First-principles data

According to revPBE, the (100) surface of SnZnBeGeP4 in I-4, no. 82 (8.1 Å film) has a conduction band minimum below the vacuum level of 4.0 eV.
According to DFT (PBEsol), substitutional Li on the Cd site (site 5 of 5) in Zn2Cd5SSe6 in R3m, no. 160 (6.67% Li) has a cell length a of 4.150 angstrom, a c lattice constant of 72.09 angstrom, a ⟨d_NN⟩ (dopant site, 4-fold coordination) of 2.482 angstrom and a relative change in volume per atom of -1.244 %.